When monoclinic Mg1 Pb2 Se4 Sn1 (C2/m) is calculated with MACE-MPA-0 (machine-learned potential), the ΔE_f is -0.67 eV/atom.
When a nanosheet of Cl1 Cr1 S1 is calculated with DFT (LDA), the maximum site-projected spin moment is 2.750 Bohr magnetons.